NaNiVO4 (Cmcm)
functional: PBE+U
magnetic moment: 0.00 μB/atom

WReS4 (P-6m2)
functional: DFT (r2SCAN)
magnetic moment: 0.16 μB/atom